Simulation summary

| formula | symmetry | system | functional | result |
|---|---|---|---|---|
| Ge2Ni3RuSi2 | Pm, no. 6 | -1% (001) biaxial strain | PBEsol | maximum distance from Ge to its first-shell neighbors 2.687 angstrom; lattice strain perpendicular to the (001) planes 0.958 % |
| ordered Si0.5Ge0.5 | P3m1, no. 156 | -0.75% (0001) biaxial strain | Tersoff (force field) | lowest zone-center optical phonon frequency (negative if imaginary) 101.7 1/cm |
| HfSiC2 | Pm | - | r2SCAN | volumetric mass density 7.783 g cm⁻³; mean NN distance 1.963 angstrom; unit cell dimension a 5.513 angstrom; lattice constant b 3.273 angstrom; c-axis lattice parameter 13.79 angstrom; lattice angle β of the conventional cell 98.64 ° |
| ordered TiSeS0.5Te0.5 | P3m1, no. 156 | at 2 gigapascals | PBE+D3(BJ) | volume change -4.344 % |